Task: estimate the r2SCAN+rVV10 result for one He atom in non-crystalline SnO2 (most favorable site in one cell, center to nearest glass atom 2.41 Å before insertion, shortest contact after insertion 2.47 Å for He–O, no thermal motion) (remark: a learned potential made the glass).
Answer: highest harmonic frequency of the guest (host atoms fixed) 360 1/cm, harmonic vibrational frequency of the guest's 2nd highest mode with the glass atoms frozen 240 1/cm and 3rd highest harmonic frequency of the guest (host atoms fixed) 160 1/cm

Task: estimate the r2SCAN+rVV10 result for one triplet O2 molecule in amorphous GeSe2 (at one cell's bottleneck, centred 2.06 Å from the nearest atom of the undisturbed glass, closest contact O to Se 2.94 Å, at the transition state) (remark: a learned potential made the glass; the search can miss sites where the gas takes an electron or reacts).
Answer: highest harmonic frequency of the guest (host atoms fixed) 1560 1/cm, harmonic vibrational frequency of the guest's 2nd highest mode with the glass atoms frozen 180 1/cm, 3rd highest harmonic frequency of the guest (host atoms fixed) 140 1/cm, ω_harm of the guest (4th highest mode, fixed host) 100 1/cm and ω_harm of the guest (5th highest mode, fixed host) 90 1/cm

Task: estimate the r2SCAN+rVV10 result for one H2 molecule in non-crystalline La2Si2O7 (at one cell's bottleneck, in a ring of 3 La, 2 Si and 5 O atoms, centred 1.97 Å from the nearest atom of the undisturbed glass, closest contact H to O 1.99 Å, at the transition state) (remark: a learned potential made the glass; bonds of the glass change; the barrier is only a lower bound for its path; a lower path may be missing).
Answer: highest harmonic frequency of the guest (host atoms fixed) 4020 1/cm, harmonic vibrational frequency of the guest's 2nd highest mode with the glass atoms frozen 790 1/cm, 3rd highest harmonic frequency of the guest (host atoms fixed) 630 1/cm, ω_harm of the guest (4th highest mode, fixed host) 580 1/cm and ω_harm of the guest (5th highest mode, fixed host) 480 1/cm

Q: What does r2SCAN+rVV10 give for one triplet O2 molecule in non-crystalline MgSiO3 (most favorable site in one cell, center to nearest glass atom 2.25 Å before insertion, shortest contact after insertion 2.48 Å for O–Mg, no thermal motion) (remark: a learned potential made the glass; the search can miss sites where the gas takes an electron or reacts)?
A: The highest harmonic frequency of the guest (host atoms fixed) is 1600 1/cm, the harmonic vibrational frequency of the guest's 2nd highest mode with the glass atoms frozen is 250 1/cm, the 3rd highest harmonic frequency of the guest (host atoms fixed) is 250 1/cm, the ω_harm of the guest (4th highest mode, fixed host) is 120 1/cm and the ω_harm of the guest (5th highest mode, fixed host) is 90 1/cm.

Task: estimate the r2SCAN+rVV10 result for one CO2 molecule in amorphous GeS2 (at one cell's lowest site, centred 2.73 Å from the nearest atom of the undisturbed glass, closest contact O to S 2.97 Å, at rest) (remark: a learned potential made the glass).
Answer: highest harmonic frequency of the guest (host atoms fixed) 2390 1/cm, harmonic vibrational frequency of the guest's 2nd highest mode with the glass atoms frozen 1350 1/cm, 3rd highest harmonic frequency of the guest (host atoms fixed) 610 1/cm, ω_harm of the guest (4th highest mode, fixed host) 580 1/cm, ω_harm of the guest (5th highest mode, fixed host) 150 1/cm and ω_harm of the guest (6th highest mode, fixed host) 120 1/cm

Task: estimate the r2SCAN+rVV10 result for one H2O molecule in non-crystalline As2Se3 (single-cell bottleneck, center-to-nearest-atom distance 2.18 Å in the pristine glass, closest approach 2.28 Å between H and Se, evaluated at the transition state) (remark: a learned potential made the glass).
Answer: highest harmonic frequency of the guest (host atoms fixed) 3720 1/cm, harmonic vibrational frequency of the guest's 2nd highest mode with the glass atoms frozen 3510 1/cm, 3rd highest harmonic frequency of the guest (host atoms fixed) 1570 1/cm, ω_harm of the guest (4th highest mode, fixed host) 540 1/cm, ω_harm of the guest (5th highest mode, fixed host) 330 1/cm and ω_harm of the guest (6th highest mode, fixed host) 260 1/cm

Task: estimate the r2SCAN+rVV10 result for one triplet O2 molecule in non-crystalline ZrSiO4 (lowest-energy interstitial site of one cell, centre 2.66 Å from the nearest pristine host atom, shortest nonbonded contact O···O 2.78 Å, static configuration) (remark: a learned potential made the glass; bonds of the glass change; the search can miss sites where the gas takes an electron or reacts).
Answer: highest harmonic frequency of the guest (host atoms fixed) 1620 1/cm, harmonic vibrational frequency of the guest's 2nd highest mode with the glass atoms frozen 150 1/cm, 3rd highest harmonic frequency of the guest (host atoms fixed) 130 1/cm, ω_harm of the guest (4th highest mode, fixed host) 110 1/cm, ω_harm of the guest (5th highest mode, fixed host) 90 1/cm and ω_harm of the guest (6th highest mode, fixed host) 70 1/cm